Calculated properties

According to B2GP-PLYP-D3(BJ)//ωB97X-D3(BJ), gaseous MnCp2 (name: bis(cyclopentadienyl)manganese) (remark: a ground state's spin is unsure) has a vertical ionization energy of 5.78 eV.
At the PBE0-D3(BJ) on r2SCAN+rVV10 geometries level, the reaction Si-O + H2O → Si-OH + H-O of one molecule with one Si-O bond in organosilicate glass (SiCOH) with two methyl groups to three Si (modelled as Si27C18O45H54) (at one 1.64 Å bond picked for a low product, with the attacked Si bonded to 3 O and 1 C, and the leaving O to 2 Si at an angle of 140° to the bond) (remark: the same calculation in r2SCAN+rVV10 missed its lab check on reaction energies; the glass is a bond-switching model) shows a reaction energy (from the free gas and the empty glass, negative if favourable) of -0.41 eV.
According to PBEsol (partly with r2SCAN force constants) + T-matrix and Boltzmann transport, an O substitutional on C in 4H-SiC (4H, C(h) site, q = 0, O off-center, orientational average) (remark: the same calculation in r2SCAN missed its lab check; from a small supercell, whose images affect the defect strongly) has a threshold defect concentration (lowering the lattice thermal conductivity at 300 K by 10%) of 2.1e+18 cm⁻³ and a threshold defect concentration (lowering the lattice thermal conductivity at 300 K by 50%) of 4.3e+19 cm⁻³.
At the r²SCAN level, O at the coincidence interface of Cu(111) with O-terminated α-Al2O3(0001) (solute coverage 1 atom per 0.72 nm², 13:4 coincidence cell, 13.9° rotation, Al2O3 strained -4.2% and -4.2%) (remark: not checked against measurements; an idealized interface, with no sites tried inside the Al2O3; the host has moments that may be an artifact; the conductor would break within itself first; the fracture surfaces are metastable; the bare oxygen-rich face may have a lower form) shows a free-surface segregation energy from an interstitial site in bulk Cu (negative if bound) (solute on the Cu fracture surface) of -2.29 eV.
According to HSE06+rVV10 on r2SCAN+rVV10 geometries, isolated Pt atom on free-standing monolayer 1H-MoS2 containing a tilt grain boundary of misorientation angle 21.8° made of 5- and 7-membered rings with S-S homoelemental bonds (as adsorbed, periodic sheet model with 120 atoms) (remark: the cell has a second, opposite boundary) has a highest filled level relative to the vacuum (on the atom's side) of -5.74 eV and a lowest empty level relative to the vacuum (on the atom's side) of -5.27 eV.
At the RPBE//rev-vdW-DF2 level, ScCl3 adsorbed on Al/Sc-terminated Al3Sc(111) (remark: the same calculation in rev-vdW-DF2 missed its lab check on binding energies) shows a harmonic free energy of adsorption at 10 Pa (200 °C) of -0.45 eV, a harmonic free energy of adsorption at 10 Pa (300 °C) of -0.18 eV and a harmonic free energy of adsorption at 10 Pa (400 °C) of 0.09 eV.
At the r2SCAN on HSE06 geometries level, a pair made of F at an interstitial site and a B substitutional on Si in alpha-quartz SiO2 (space group P3_221) (charge -1, spin 1/2, about C1 symmetry, nucleus: O with 2 Si at 1.68 to 1.85 Å, 2.01 Å from the atom with the most spin) shows a net spin on the atom (in its Voronoi cell) of 0.499 electrons.
According to r²SCAN, a Ga atom (bonded to 4 O; 2.91 Å from the defect) at an O vacancy holding one H (charge -1; as H on metal; the missing O was bonded to 2 Ga and 2 Zn; nearest metals Ga at 1.1 Å, Ga at 1.7 Å, Zn at 2.5 Å, Ga at 3.2 Å and Zn at 3.4 Å) in a-GaZnO (Ga:Zn = 2:1) (remark: such values missed their lab check; a learned potential made the glass; metals trap two of the electrons, and in HSE06 such forms are almost never as stable as charge +1; includes a lasting rearrangement of the glass) has a quadrupole coupling C_Q of ⁷¹Ga of -10.4 MHz and a field-gradient asymmetry η of 0.87.
According to harmonic transition-state theory on optB88-vdW//rev-vdW-DF2, the reaction TiBr* → Ti* + Br* on Si-terminated C49-TiSi2(021) (axes a < c < b) (remark: the same calculation in rev-vdW-DF2 missed its lab check on barriers; the surface itself rearranges) has a log10 of the forward rate constant in s⁻¹ (200 °C) of 1.1, a log10 of the forward rate constant in s⁻¹ (300 °C) of 3.1, a log10 of the forward rate constant in s⁻¹ (400 °C) of 4.4 and a log10 of the backward rate constant in s⁻¹ (300 °C, per site at unit coverages) of 9.6.
At the PBEsol ΔSCF on r2SCAN+rVV10 geometries level, a surface Ru atom (bonded to 6 Al and 4 Ru, and to O and Mo of the adsorbate; level with the adsorbate-free surface's top heavy atom) beside intact adsorbed MoO2Cl2 on bare RuAl(110) (coverage 1.00 per nm²) (remark: its lab check passed, but had no case like this; partly dissociated, with a bond stretched by over 18%; its calibration, in a metal, may not carry over; at best metastable, as a reacted form is lower) shows a core-level Ru 3d5/2 binding energy (from the Fermi level, calibrated to one measured line) of 279.20 eV.
At the r²SCAN level, a Ga atom (bonded to 4 O; 3.04 Å from the defect) at interstitial H (charge +1; as a hydroxyl; nearest metals Ga at 2.5 Å, Zn at 2.5 Å, Zn at 2.5 Å, Zn at 2.6 Å and Ga at 3.0 Å) in InGaZnO4 in the amorphous phase (remark: not checked against measurements; a learned potential made the glass; without the cell's charged background, about 0.2 eV higher per unit of positive charge; with the core hole its sign may differ) shows an initial-state Ga 1s binding-energy shift (relative to its element's mean in the defect-free film) of 0.22 eV and an initial-state Ga 1s binding-energy shift (relative to the same atom without the defect) of 0.12 eV.
At the ωB97M-V//ωB97X-D3(BJ) level, gaseous ZrBr2⁻ (doublet, anion of: zirconium dibromide) (remark: a ground state's spin is unsure) shows an electronic energy of the quartet relative to the doublet of 0.32 eV.
According to transition-state theory on optB88-vdW//r2SCAN+rVV10 (no better than guessing on published processes), the initial uptake of bis(ethylcyclopentadienyl)ruthenium after the inhibitor trimethoxy(propyl)silane (100 Pa; a layer with a one-molecule gap in each cell wherever it stays) on pristine TiN(100) compared to amorphous Si3N4 bearing NH2 (4.3 nm⁻²) and NH (4.3 nm⁻²) (gas-phase precursor at a pressure of 10 Pa) (remark: r2SCAN+rVV10 missed its lab check on sticking probabilities; first steps on ideal surfaces, not a film's selectivity; one patch of a glass that a learned potential made; the slab has a lower form; this approach missed its lab check on selectivity) has a log10 of the uptake rate on TiN(100) over that on Si3N4 (150 °C) of 15.0.
According to DD-PBE0 on HSE06 geometries, a Pd substitutional in Si (charge -1, spin 1/2, about C1 symmetry, nucleus: Si with 3 Si at 2.34 to 2.38 Å and 1 Pd at 2.36 Å, 2.36 Å from the atom with the most spin) (remark: not the lowest state that a search found; the ground state is unsure; rough, as it's sensitive to the k-mesh; the isotropic part lacks core polarization) has an isotropic ²⁹Si hyperfine coupling a of -108 MHz and an axial ²⁹Si hyperfine coupling b (A∥ = a + 2b) of -15.7 MHz.
At the LAK on r2SCAN geometries level, a Ga atom (with a share of the trapped electrons; neighbours O at 1.89, 1.97 and 1.99 Å; nearest metal Zn at 2.37 Å; 2.51 Å from the defect) at interstitial H (charge -1; as a hydroxyl; nearest metals Ga at 2.4 Å, Ga at 2.4 Å, Ga at 2.4 Å, Ga at 2.5 Å and Ga at 2.8 Å) in amorphous indium gallium zinc oxide with an atomic ratio of In:Ga:Zn = 1:4:1 (remark: such values missed their lab check; a learned potential made the glass; it may ionize in a larger cell; metals trap two of the electrons, and in HSE06 such forms are almost never as stable as charge +1) shows a quadrupole coupling C_Q of ⁷¹Ga of -29.9 MHz and a field-gradient asymmetry η of 0.17.
At the GGA-PBEsol level, α-Zr (at the r2SCAN equilibrium geometry) shows a mean Fermi velocity of 4.38 ×10⁵ m/s.
According to DFT-LDA, charge-compensated Nb-doped polar orthorhombic Hf0.5Zr0.5O2 (Pca2_1) with Nb on 12.5% and vacancies on 3.12% of the cation sites (cell relaxed to zero stress, single Zr14Hf13Nb4O64 SQS, lowest-energy polarization inversion path found with no imposed uniformity, 32 f.u.) (remark: not checked against measurements) has a switching barrier of 41.0 meV per formula unit.
At the transition-state theory on rev-vdW-DF2//r2SCAN+rVV10 level, the reaction EtI → I* + C2H5* (EtI = iodoethane) on clean Ru(0001) (10 Pa gas pressure, 1.01 nm² cell) (remark: this method missed its lab check on sticking probabilities; its electronic state is in doubt; with estimated vibrations) shows a log10 of the rate constant of the reaction from the adsorbed state in s⁻¹ (250 °C) of 11.9.
According to ωB97M-V//r2SCAN+rVV10, the etch step *TiF + HF(g) → *TiF-F + H (on 1 OH) (HF splitting its H-F bond; once the site has reacted with 1 HF) on clean anatase TiO2(001) (1.28 nm² surface cell) (remark: not checked against measurements) has an adsorption energy before reaction (negative if bound) of -0.71 eV and a reaction energy (from the separated reactants to the product) of -0.92 eV.
According to r2SCAN+rVV10, the reaction Si-O + HF → Si-F + H-O of one molecule with one Si-O bond in amorphous Si40O70 (SiOₓ, x = 1.75) (product state for one 1.63 Å Si–O bond chosen for a low-energy transition state, attacked Si bonded to 4 O, leaving O bonded to 2 Si with a bond angle of 119°) (remark: the glass is a bond-switching model; the attacked bond doesn't fully break) has a Bader charge of the attacked Si of 3.28 e, a Bader charge of the leaving O of -1.53 e, a Bader charge of the molecule's F of -0.86 e and a Bader charge of the transferred H of 0.70 e.
According to r2SCAN+rVV10, a substrate-free ZrO2 film 6 cation layers thick, cut parallel to the (100) plane of the antipolar Pbca crystal (Miller indices referred to a 10.1 × 5.3 × 5.1 Å cell, 1 NH3 adsorbed per 27 Å² surface cell on each side) (remark: not checked against measurements; sensitive to the arrangement of H; the k-mesh can miss a band edge) has an electron affinity (from the bulk band edge, mean of both faces) of 1.42 eV.
At the r2SCAN+rVV10 level, a Cl atom (bonded to Ta of the surface; one of 4 alike) of reacted SiCl4 (split into Si (on N) and 4 × Cl (on Ta)) on clean, distorted cubic TaN(100) surface (θ = 0.65 nm⁻²) (remark: the thin slab distorts; the surface is metastable, as it has a lower form; other products may be lower) shows a bond length Cl-Ta (to the surface) of 2.47 Å and a height above the adsorbate-free surface's top heavy atom of 1.9 Å.
According to HSE06 on r2SCAN+rVV10 geometries, wurtzite Al0.75Sc0.25N with La on 16.7% of the cation sites ((0001) film at 0% biaxial strain, one quasi-random Al28Sc12La8N48 cell, lowest unconstrained path found for polarization reversal in 48 formula units) has a calculated band gap (at the transition state) of 3.16 eV.
At the RPBE//rev-vdW-DF2 level, Mo(NH2)(HI)I on Mo/N-terminated β-Mo2N(001) (remark: the same calculation in rev-vdW-DF2 missed its lab check; some starts fell apart, so it may be short-lived) shows a formation energy (against Mo(s), HI(g), NH3(g) and H2(g)) of -1.47 eV.
According to LAK on r2SCAN geometries, an O atom (bonded to 3 In and 1 Zn; 3.17 Å from the defect) at an O vacancy (charge 0; the missing O was bonded to 3 In and 2 Zn; nearest metals In at 1.5 Å, Zn at 2.2 Å, Zn at 2.3 Å, In at 2.6 Å and In at 2.6 Å) in a-InZnO (In:Zn = 1:5) (remark: such values missed their lab check; a learned potential made the glass) has a quadrupole coupling C_Q of ¹⁷O of 2.49 MHz.
At the r2SCAN + a Boltzmann size-effect model level, AuAl (space group P2_1/m) (J ⟂ [010] within the (001) surface plane, single crystal, Fuchs-Sondheimer-type diffuse surfaces with p = 0) (remark: not checked against measurements; its bulk resistivity comes from a calculation that missed its lab check) shows a thin-film resistivity at 295 K (5 nm thick) of 30.8 μΩ cm, a thin-film resistivity at 295 K (10 nm thick) of 25.0 μΩ cm and a thin-film resistivity at 295 K (20 nm thick) of 21.8 μΩ cm.
At the ωB97M-V//r2SCAN+rVV10 level, HNEt2 adsorbed on fluorinated monoclinic HfO2(-111), with 18.3 F per nm² (molecular adsorption, coverage 0.76 nm⁻²) (remark: not checked against measurements; the surface is metastable, as it has a lower form; a bond of the surface opens) shows an adsorption energy (negative if bound) of -1.43 eV.
At the harmonic transition-state theory on rev-vdW-DF2 level, the reaction SiHI* → SiI* + H* on Si-terminated tetragonal WSi2(112) (remark: this method missed its lab check on barriers; the barrier may be too low, as DFT didn't follow the whole path) shows a log10 of the forward rate constant in s⁻¹ (200 °C) of 7.3, a log10 of the forward rate constant in s⁻¹ (300 °C) of 8.3, a log10 of the forward rate constant in s⁻¹ (400 °C) of 9.0 and a log10 of the backward rate constant in s⁻¹ (300 °C, per site at unit coverages) of 6.6.
According to RPBE//r2SCAN+rVV10, the reaction 2 Bi (top layer) → Bi2(g) + a dimer vacancy (desorption of a group V dimer) at the two atoms of one dimer (bare Bi and bare Bi) on clean Si(001)-2×1, strained by +3.0% in its plane, with its top layer of Bi (2.51 nm² surface cell) (remark: not checked against measurements; for the first to leave a perfect terrace; its electronic state is in doubt; no saddle was found) has an activation barrier of 3.07 eV.
According to transition-state theory on r2SCAN+rVV10 with PBEsol's prefactor, the Ru monomer at an A step (square microfacet) on Pt(111) (remark: this method missed its lab check on barriers; the adatom is metastable, as it's lower once it enters or rearranges the surface; the slab's magnetism may be an artefact) has a rate per path of hopping along the step's foot (25 °C) of 0.024 s⁻¹, a rate per path of hopping along the step's foot (100 °C) of 18 s⁻¹, a rate per path of hopping along the step's foot (250 °C) of 36000 s⁻¹ and a rate per path of hopping along the step's foot (400 °C) of 2.4e+06 s⁻¹.
At the RPBE level, an O vacancy near the interface of GeO2 on Ge(001) (2.1 Å into the amorphous GeO2 from interface 1, total charge 0, reaction: Ge-Ge + H2 → Ge-H + H-Ge) (remark: one path at one site in one model; may include a change elsewhere in the stack; not checked against measurements) shows a forward barrier of 2.43 eV, a reverse barrier of 1.92 eV and a reaction energy (final less initial state) of 0.51 eV.
At the transition-state theory on r2SCAN+rVV10 level, the reaction N-H* + MoCl5 → N-MoCl4* + HCl at a full inhibitor layer of dichlorodimethylsilane (bound by SiMe2Cl2 + H* → SiC2H6Cl* + HCl; 2.6 per nm²) on amorphous Si3N4 with surface densities of 4.3 NH2 and 4.3 NH per nm² (10 Pa gas pressure, 1.16 nm² cell) (remark: not checked against measurements; from a constrained structure, not a true saddle; its edge-sharing tetrahedra may be unusually reactive; its electronic state is in doubt; one patch of a glass that a learned potential made; the slab has a lower form; with estimated vibrations) shows a Arrhenius activation energy of the reaction from the adsorbed state (400 °C) of 0.76 eV, a log10 of the prefactor of the reaction from the adsorbed state in s⁻¹ (400 °C) of 10.7 and a log10 of the rate constant of the reaction from the adsorbed state in s⁻¹ (400 °C) of 5.0.